Simulation summary

hydroxylated α-cristobalite SiO2(101) (single silanols, 4.9 OH/nm²), band of the Si-O stretch of OH bonded to Si (one mode per cell) at the reacting site after the step O-HfCl(OH)2* + H2O → O-Hf(OH)3* + HCl (earlier: HfCl4 binds at O-H and loses Cl as HCl, then H2O replaces the grafted group's Cl with OH, releasing HCl (twice)), lateral cell size 1.6 nm² / r2SCAN+rVV10 (remark: such values missed their lab check in r2SCAN+rVV10; the product may have lower forms) / harmonic frequency 960 cm^-1 / harmonic wavenumber ν̃ of the deuterated analogue (D instead of H) 957 cm^-1